gaseous AlC12H33OSi3 in the saturated vapor over solid Al2(C4H11OSi)2(CH2SiMe3)4 (C4H11OSi has SMILES C[Si](C)(C)C[O-], CH2SiMe3 has SMILES C[Si](C)(C)[CH2-]), hypothetical molecular crystal, P-1, primitive cell containing 2 f.u., structure prototype: the Ga analog by r2SCAN-D4//rev-vdW-DF2 (remark: the same calculation in rev-vdW-DF2 missed its lab check on differences between like compounds; melting and decomposition are ignored; this method overstates metal-organics' vapor pressures, on average over tenfold) -> mole fraction at the temperature giving a vapor pressure of 1 Torr 1.3e-08